Simulation summary

| Compound | Symmetry | Case | Functional | Remark | Result |
|---|---|---|---|---|---|
| B₅N₄P | Imm2 | - | DFT (r2SCAN) | - | lattice constant a 2.690 Å; unit cell dimension b 13.60 Å; c-axis length 3.802 Å |
| tetragonal AlPt₃ | P4/mbm | hafnium incorporated on the aluminum sublattice (HfAl), 1 in every 8 substituted | rev-vdW-DF2 | doubtful: it includes the strain energy of another functional's geometry | energy of substitution -1.52 eV |